Simulation summary

We ran r2SCAN+rVV10 on PbGa2UCl8 in P2/m, #10 and found that its lead electric field gradient (Vzz) is 14.2 ×10²¹ V/m², its EFG asymmetry parameter η at the Pb site is 0.93, its gallium electric field gradient (Vzz) is 4.31 ×10²¹ V/m², its EFG asymmetry parameter η at the Ga site is 0.48, its absolute value of eQV_zz/h at the gallium nucleus is 17.8 MHz and its position of the highest-frequency peak in the gallium NQR spectrum is 9.25 MHz.
When Ni2RhPt in I-4m2 is calculated with r2SCAN, the rhodium electric field gradient (Vzz) is -1.62 ×10²¹ V/m² and the EFG asymmetry parameter η at the Rh site is 0.00.
When Sc4RuCu in P4/mmm, #123 is calculated with r2SCAN, the ruthenium electric field gradient (Vzz) is 7.51 ×10²¹ V/m², the EFG asymmetry parameter η at the Ru site is 0.00, the absolute value of eQV_zz/h at the ruthenium nucleus is 83.5 MHz, the position of the highest-frequency peak in the ruthenium NQR spectrum is 25.1 MHz and the copper electric field gradient (Vzz) is 0.00 ×10²¹ V/m².
We ran r2SCAN+rVV10 on C20H18N2O2S2 in P-1, #2 and found that its oxygen electric field gradient (Vzz) is -15.8 ×10²¹ V/m², its EFG asymmetry parameter η at the O site is 0.04, its absolute value of eQV_zz/h at the oxygen nucleus is 9.75 MHz, its position of the highest-frequency peak in the oxygen NQR spectrum is 2.92 MHz, its nitrogen electric field gradient (Vzz) is -6.65 ×10²¹ V/m² and its EFG asymmetry parameter η at the N site is 0.43.
When Ba2MgRh in R3m, #160 is calculated with r2SCAN+rVV10, the magnesium electric field gradient (Vzz) is 2.12 ×10²¹ V/m², the EFG asymmetry parameter η at the Mg site is 0.00, the absolute value of eQV_zz/h at the magnesium nucleus is 10.2 MHz, the position of the highest-frequency peak in the magnesium NQR spectrum is 3.06 MHz, the rhodium electric field gradient (Vzz) is 3.67 ×10²¹ V/m² and the EFG asymmetry parameter η at the Rh site is 0.00.
We ran r2SCAN on CuSeS in P2_13, #198 and found that its sulfur electric field gradient (Vzz) is 16.4 ×10²¹ V/m², its EFG asymmetry parameter η at the S site is 0.00, its absolute value of eQV_zz/h at the sulfur nucleus is 27.5 MHz and its position of the highest-frequency peak in the sulfur NQR spectrum is 13.8 MHz.
We ran r2SCAN on MgTaSn in P4/nmm, #129 and found that its magnesium electric field gradient (Vzz) is -1.28 ×10²¹ V/m², its EFG asymmetry parameter η at the Mg site is 0.00, its absolute value of eQV_zz/h at the magnesium nucleus is 6.14 MHz, its position of the highest-frequency peak in the magnesium NQR spectrum is 1.84 MHz, its tantalum electric field gradient (Vzz) is 14.3 ×10²¹ V/m² and its EFG asymmetry parameter η at the Ta site is 0.00.
When CaPd4Cu2 in I4/mmm, #139 is calculated with r2SCAN, the calcium electric field gradient (Vzz) is 0.59 ×10²¹ V/m², the EFG asymmetry parameter η at the Ca site is 0.00, the absolute value of eQV_zz/h at the calcium nucleus is 0.584 MHz, the position of the highest-frequency peak in the calcium NQR spectrum is 0.125 MHz, the palladium electric field gradient (Vzz) is 6.00 ×10²¹ V/m² and the EFG asymmetry parameter η at the Pd site is 0.47.
When TiPd4Zn2Sn in P4/mmm, #123 is calculated with r2SCAN, the titanium electric field gradient (Vzz) is 0.55 ×10²¹ V/m², the EFG asymmetry parameter η at the Ti site is 0.00, the absolute value of eQV_zz/h at the titanium nucleus is 3.28 MHz, the position of the highest-frequency peak in the titanium NQR spectrum is 0.703 MHz, the palladium electric field gradient (Vzz) is 2.85 ×10²¹ V/m² and the EFG asymmetry parameter η at the Pd site is 0.17.
We ran r2SCAN on Y2Rh4AlGe3 in P-4m2, #115 and found that its yttrium electric field gradient (Vzz) is 2.82 ×10²¹ V/m², its EFG asymmetry parameter η at the Y site is 0.61, its aluminum electric field gradient (Vzz) is -1.28 ×10²¹ V/m², its EFG asymmetry parameter η at the Al site is 0.00, its absolute value of eQV_zz/h at the aluminum nucleus is 4.53 MHz and its position of the highest-frequency peak in the aluminum NQR spectrum is 1.36 MHz.
When Ti3Ta in Imm2, #44 is calculated with r2SCAN, the tantalum electric field gradient (Vzz) is 12.8 ×10²¹ V/m², the EFG asymmetry parameter η at the Ta site is 0.14, the absolute value of eQV_zz/h at the tantalum nucleus is 981 MHz and the position of the highest-frequency peak in the tantalum NQR spectrum is 210 MHz.
When MnPd3Pt4 in C2/m, #12 is calculated with r2SCAN, the manganese electric field gradient (Vzz) is 2.95 ×10²¹ V/m², the EFG asymmetry parameter η at the Mn site is 0.97, the absolute value of eQV_zz/h at the manganese nucleus is 23.5 MHz and the position of the highest-frequency peak in the manganese NQR spectrum is 6.25 MHz.
We ran r2SCAN on In2Nb3Cl9 in C2/m, #12 and found that its indium electric field gradient (Vzz) is 4.71 ×10²¹ V/m², its EFG asymmetry parameter η at the In site is 0.98, its absolute value of eQV_zz/h at the indium nucleus is 87.9 MHz and its position of the highest-frequency peak in the indium NQR spectrum is 13.4 MHz.
We ran r2SCAN+rVV10 on C16H16O5S in P-1, #2 and found that its sulfur electric field gradient (Vzz) is 7.44 ×10²¹ V/m², its EFG asymmetry parameter η at the S site is 0.09, its absolute value of eQV_zz/h at the sulfur nucleus is 12.5 MHz and its position of the highest-frequency peak in the sulfur NQR spectrum is 6.25 MHz.
We ran r2SCAN on CoPtSi4 in R-3m, #166 and found that its cobalt electric field gradient (Vzz) is -1.61 ×10²¹ V/m², its EFG asymmetry parameter η at the Co site is 0.00, its absolute value of eQV_zz/h at the cobalt nucleus is 16.3 MHz and its position of the highest-frequency peak in the cobalt NQR spectrum is 3.50 MHz.
When Ca3Th2HfAs6 in C2/m is calculated with r2SCAN+rVV10, the thorium electric field gradient (Vzz) is 4.20 ×10²¹ V/m², the EFG asymmetry parameter η at the Th site is 0.12, the absolute value of eQV_zz/h at the thorium nucleus is 316 MHz, the position of the highest-frequency peak in the thorium NQR spectrum is 94.4 MHz, the hafnium electric field gradient (Vzz) is -0.71 ×10²¹ V/m² and the EFG asymmetry parameter η at the Hf site is 0.55.